{"compound": "(2×1) Si(001) with H termination everywhere else", "system": "band of the O-H stretch of OH bonded to Ge (one mode per cell) at the reacting site after the step H2O(g) → OH* + H* (at the two atoms of one dimer (bare Ge and bare Ge)), supercell cross-section 2.4 nm²", "method": "PBEsol", "remark": "the product may have lower forms", "band position (harmonic approximation) [cm⁻¹]": 3685}